Computed values

HBr adspecies on the Si termination of tetragonal WSi2(112); detailed balance with unit sticking on r²SCAN+rVV10//rev-vdW-DF2 (remark: the same calculation in rev-vdW-DF2 missed its lab check on binding energies); log10 of the desorption rate constant in s⁻¹ at 200 °C 11.4; log10 of the desorption rate constant in s⁻¹ at 300 °C 11.8; log10 of the desorption rate constant in s⁻¹ at 400 °C 12.1
4H-SiC, F–vacancy defect pair (F(C)–V(C)), 4H structure, net charge +3, on one carbon site having 4 silicon atoms 1.89 Å away and another having 4 between 1.88 and 1.90 Å away; r2SCAN meta-GGA (remark: such values missed their lab check); initial-state C 1s BE shift vs. the perfect crystal (avg. of 2 atoms, 2.6 Å from defect center) 1.48 eV; C 1s binding energy shift relative to defect-free bulk in the initial-state approximation (single atom 2.7 Å from the defect centre) 1.38 eV; C 1s binding energy shift relative to defect-free bulk in the initial-state approximation (single atom 2.8 Å from the defect centre) 1.39 eV; C 1s binding energy shift relative to defect-free bulk in the initial-state approximation (single atom 3.4 Å from the defect centre) 1.44 eV; C 1s binding energy shift relative to defect-free bulk in the initial-state approximation (single atom 3.8 Å from the defect centre) 1.15 eV; initial-state C 1s ΔBE referenced to the defect-free host (1 atom, distance to defect center 4.4 Å, algebraic minimum over 2 nonequivalent sites at that distance) 1.25 eV
polar orthorhombic (Pca21) HfO2 with Ce on 6.25% of the cation sites, clamped to the polar phase's (001) plane at -1% biaxial strain, in its own lowest orientation, one quasi-random Hf30Ce2O64 cell; r2SCAN meta-GGA (remark: not checked against measurements); smallest of the three pseudocubic lattice parameters 5.007 Å; bpc (apc ≤ bpc ≤ cpc) 5.121 Å; longest cell edge in the pseudocubic setting 5.216 Å
HfH2Cl⁺ + Cl + 2e⁻ channel in electron ionization of gaseous HfH2Cl2; B2GP-PLYP-D3(BJ)//ωB97X-D3(BJ) (remark: not checked against measurements); 0 K thermochemical threshold energy 12.95 eV
CHOH on the (110) surface of molybdenum precovered with 2.7 CH2CHCH2 species per nm², periodic surface cell of 1.12 square nanometres; rev-vdW-DF2 (remark: this method missed its lab check on clean surfaces; an adsorbed state may be short-lived); formation energy (gas-phase references: CH4, H2O, H2) 1.13 eV; change in E_ads with respect to the pristine surface (positive = less strongly bound) 0.17 eV
interstitial O in a stack of orthorhombic Hf0.5Zr0.5O2 between TiN(111) electrodes with 5.6 more O per nm², 5.5 Å from the electrode's outer plane at interface 1, in the orthorhombic Hf0.5Zr0.5O2, 6.3×10¹³ per cm²; LAK (remark: one site in one model); Bader charge transfer from defect to electrode, in electrons gained by the electrode -0.82; Bader charge of the O atom -1.30 e
AlAs, vanadium incorporated on the Al sublattice, Δμi = 0 for all elements, relative to the elemental phases; rev-vdW-DF2 with HSE06 band edges (remark: not checked against measurements); E_form (EF at midgap) 1.74 eV; lowest-formation-energy charge state at midgap 0.00 e
AlH2Br surface species on an Al3Ta(110) slab with aluminum termination; detailed balance with unit sticking on RPBE//rev-vdW-DF2 (remark: the same calculation in rev-vdW-DF2 missed its lab check on binding energies); log10 of the desorption rate constant in s⁻¹ at 200 °C 0.4; log10 of the desorption rate constant in s⁻¹ at 300 °C 3.3; log10 of the desorption rate constant in s⁻¹ at 400 °C 5.4
Si dangling-bond centre with three Si neighbours near the interface of SiO2 and Si0.75Ge0.25(001) strained to Si, 0.8 Å into the Si0.75Ge0.25 from interface 2, total charge 0, reaction: Si• + HF → Si-F + H; r²SCAN+rVV10 (remark: one path at one site in one model; the released atom ends up bonded, not free; the products have a lower arrangement; not checked against measurements); reverse activation energy 1.38 eV; EFS − EIS -0.34 eV
reaction Rh(acac)(cod)* + O* → Rh(cod)* + CH3C(O)2CHC(CH3)O* on Rh(211), acac: acetylacetonate, cod: 1,5-cyclooctadiene; harmonic transition-state theory on r²SCAN+rVV10//rev-vdW-DF2 (remark: the same calculation in rev-vdW-DF2 missed its lab check on barriers; a lower path, on which other bonds change too, may exist; only an estimate, as no saddle converged; the slab's lower magnetic state isn't used); log10 of the forward reaction rate per site in s⁻¹ at unit coverages and 200 °C -5.7; log10 of the forward reaction rate per site in s⁻¹ at unit coverages and 300 °C -2.4; log10 of the forward reaction rate per site in s⁻¹ at unit coverages and 400 °C -0.2; log10(k_rev/s⁻¹) at 300 °C, per site at unit coverages -8.4
gaseous CdMe2, name: dimethylcadmium; CCSD(T)//ωB97X-D3(BJ) (remark: not checked against measurements); adiabatic ionisation energy 8.59 eV
GaSb, Ru incorporated on the Ga sublattice (Ru(Ga)); DD-RSH-CAM (remark: an unsure finite-size correction; a charge may not be stable; not converged with the cell's size); emission FWHM at 300 K for hole capture in charge state -1 0.30 eV